Calculated properties

1. Pt(111) with one top-layer Pt atom replaced by Cu: rev-vdW-DF2 (remark: this method missed its lab check on pure metals) substitution energy (Cu taken from solid Cu, Pt returned to solid Pt) -0.16 eV, segregation energy (from the like site 4.6 Å deep, negative if this site is favored) 0.32 eV
2. substitutional W at a top-layer Ni site of the Ni-terminated δ-Ni2Si(100) surface, axis convention b < a < c: r²SCAN+rVV10 on rescaled rev-vdW-DF2 geometries (remark: the same calculation in rev-vdW-DF2 missed its lab check on pure metals; the clean slab may be magnetic; run without spin, though it may be magnetic) substitution energy (W taken from solid W, Ni returned to ferromagnetic solid Ni) 2.61 eV
3. Al-terminated NiAl(100) with one Al atom in the surface plane replaced by O, O displaced from the lattice site after relaxation: RPBE on rescaled rev-vdW-DF2 geometries (remark: the same calculation in rev-vdW-DF2 missed its lab check on pure metals; the clean slab may be magnetic; metastable, as the impurity lies over 1 eV lower away from the site) substitution energy (O taken from gaseous H2O minus H2, Al returned to solid Al) 1.38 eV
4. stepped Ru(10-15) slab with one Al-for-Ru substitution in its topmost atomic plane: rev-vdW-DF2 (remark: this method missed its lab check on pure metals) substitution energy (Al taken from solid Al, Ru returned to solid Ru) -2.00 eV, segregation energy (from the like site 3.9 Å deep, negative if this site is favored) -1.29 eV
5. Mo in place of one Si atom 4.5 Å below the Si-terminated hexagonal MoSi2(10-11) surface: r²SCAN+rVV10 on rescaled rev-vdW-DF2 geometries (remark: the same calculation in rev-vdW-DF2 missed its lab check on pure metals) substitution energy (Mo taken from solid Mo, Si returned to solid Si) 2.44 eV
6. Cu(111) with one top-layer Cu atom replaced by Si: BEEF-vdW on rescaled rev-vdW-DF2 geometries (remark: the same calculation in rev-vdW-DF2 missed its lab check on pure metals) substitution energy (Si taken from solid Si, Cu returned to solid Cu) -0.36 eV, segregation energy (from the like site 4.1 Å deep, negative if this site is favored) -0.17 eV
7. Si-terminated NiSi2(111) with one Si atom in the surface plane replaced by Ga: RPBE on rescaled rev-vdW-DF2 geometries (remark: the same calculation in rev-vdW-DF2 missed its lab check on pure metals) substitution energy (Ga taken from gaseous GaH3 minus 3/2 H2, Si returned to solid Si) -1.44 eV, segregation energy (from the like site 4.6 Å deep, negative if this site is favored) -0.10 eV
8. Ag in place of one Co atom in the top plane of the ferromagnetic Co(0001) surface: RPBE on rescaled rev-vdW-DF2 geometries (remark: the same calculation in rev-vdW-DF2 missed its lab check on pure metals) substitution energy (Ag taken from solid Ag, Co returned to ferromagnetic solid Co) 0.37 eV, segregation energy (from the like site 4.0 Å deep, negative if this site is favored) -1.22 eV
9. substitutional tungsten impurity on a host site 2.3 Å below the stepped (321) face of molybdenum: rev-vdW-DF2 (remark: this method missed its lab check on pure metals) substitution energy (W taken from solid W, Mo returned to solid Mo) 0.00 eV, segregation energy (from the like site 4.0 Å deep, negative if this site is favored) -0.01 eV
10. Mo_Ta defect 2.2 Å below the Ta(110) surface: BEEF-vdW on rescaled rev-vdW-DF2 geometries (remark: the same calculation in rev-vdW-DF2 missed its lab check on pure metals) substitution energy (Mo taken from solid Mo, Ta returned to solid Ta) -0.31 eV, segregation energy (from the like site 4.6 Å deep, negative if this site is favored) 0.07 eV
11. Ru substituting for one Al atom at a depth of 5.5 Å in Al-terminated γ-TiAl(110), planes indexed using the cell with four atoms: BEEF-vdW on rescaled rev-vdW-DF2 geometries (remark: the same calculation in rev-vdW-DF2 missed its lab check on pure metals) substitution energy (Ru taken from solid Ru, Al returned to solid Al) -0.18 eV
12. stepped Rh(211) slab with one Ge-for-Rh substitution in its topmost atomic plane: RPBE on rescaled rev-vdW-DF2 geometries (remark: the same calculation in rev-vdW-DF2 missed its lab check on pure metals) substitution energy (Ge taken from solid Ge, Rh returned to solid Rh) -2.02 eV, segregation energy (from the like site 4.5 Å deep, negative if this site is favored) -1.46 eV
13. Al in place of one Co atom 0.2 Å below the Al/Co-terminated CoAl(110) surface: rev-vdW-DF2 (remark: this method missed its lab check on pure metals) substitution energy (Al taken from solid Al, Co returned to ferromagnetic solid Co) -0.09 eV, segregation energy (from the like site 4.1 Å deep, negative if this site is favored) -1.87 eV
14. one I atom replacing one Al atom 2.8 Å under the Al-terminated (100) face of RuAl: RPBE on rescaled rev-vdW-DF2 geometries (remark: the same calculation in rev-vdW-DF2 missed its lab check on pure metals) substitution energy (I taken from gaseous HI minus ½ H2, Al returned to solid Al) 4.20 eV, segregation energy (from the like site 5.8 Å deep, negative if this site is favored) 0.47 eV
15. Al/Sc-terminated (111) face of Al3Sc with one tungsten atom substituted at a top-layer aluminum site: BEEF-vdW on rescaled rev-vdW-DF2 geometries (remark: the same calculation in rev-vdW-DF2 missed its lab check on pure metals) substitution energy (W taken from solid W, Al returned to solid Al) 2.26 eV, segregation energy (from the like site 4.9 Å deep, negative if this site is favored) 0.78 eV
16. substitutional Sb at the Rh site 4.3 Å below the Al/Rh-terminated RhAl(110) surface: BEEF-vdW on rescaled rev-vdW-DF2 geometries (remark: the same calculation in rev-vdW-DF2 missed its lab check on pure metals) substitution energy (Sb taken from gaseous SbH3 minus 3/2 H2, Rh returned to solid Rh) 3.64 eV
17. one As atom filling a single Cu vacancy 1.0 Å beneath the Al-terminated (001) facet of CuAl2 (θ), As displaced from the lattice site after relaxation: r²SCAN+rVV10 on rescaled rev-vdW-DF2 geometries (remark: the same calculation in rev-vdW-DF2 missed its lab check on pure metals) substitution energy (As taken from gaseous AsH3 minus 3/2 H2, Cu returned to solid Cu) -1.02 eV, segregation energy (from the like site 3.5 Å deep, negative if this site is favored) -2.05 eV
18. substitutional N at the Ti site 2.8 Å below the Si/Ti-terminated C54-TiSi2(131) surface, lattice constants ordered a < b < c, nitrogen displaced from the site upon relaxation: r²SCAN+rVV10 on rescaled rev-vdW-DF2 geometries (remark: the same calculation in rev-vdW-DF2 missed its lab check on pure metals) substitution energy (N taken from gaseous NH3 minus 3/2 H2, Ti returned to solid Ti) 4.16 eV, segregation energy (from the like site 4.6 Å deep, negative if this site is favored) -0.38 eV
19. As in place of one Si atom in the top plane of the Co/Si-terminated CoSi(100) surface: rev-vdW-DF2 (remark: this method missed its lab check on pure metals; the clean slab may be magnetic) substitution energy (As taken from gaseous AsH3 minus 3/2 H2, Si returned to solid Si) -0.91 eV
20. stepped Ir(211) slab with one Mn-for-Ir substitution in its topmost atomic plane: rev-vdW-DF2 (remark: this method missed its lab check on pure metals) substitution energy (Mn taken from a free Mn atom, Ir returned to solid Ir) -4.81 eV, segregation energy (from the like site 4.6 Å deep, negative if this site is favored) -0.37 eV
21. Na-for-Ta substitution in amorphous Ru37Ta37N26, averaged over sites: RPBE on r²SCAN geometries (remark: not checked against measurements; a learned potential made the glass; only 2 sites gave a value) substitution energy (against bulk Na and bulk Ta) 2.14 eV
22. Ti(0001) with one top-layer Ti atom replaced by B: RPBE on rescaled rev-vdW-DF2 geometries (remark: the same calculation in rev-vdW-DF2 missed its lab check on pure metals; magnetic, but relaxed without spin) substitution energy (B taken from gaseous BH3 minus 3/2 H2, Ti returned to solid Ti) -0.76 eV, segregation energy (from the like site 4.5 Å deep, negative if this site is favored) -0.62 eV
23. Ru-for-W substitution in amorphous W39Si23N38, averaged over sites: RPBE on r²SCAN geometries (remark: not checked against measurements; a learned potential made the glass) substitution energy (against bulk Ru and bulk W) -0.22 eV
24. one S atom replacing one Si atom 0.4 Å under the Si-terminated (10-12) face of TaSi2: RPBE on rescaled rev-vdW-DF2 geometries (remark: the same calculation in rev-vdW-DF2 missed its lab check on pure metals) substitution energy (S taken from gaseous H2S minus H2, Si returned to solid Si) -0.75 eV, segregation energy (from the like site 4.2 Å deep, negative if this site is favored) -1.99 eV